DFT results

## Cu3Pd5 (No. 123)
MACE-MPA-0 (machine-learned potential) results
V/N: 14.3 Å^3/atom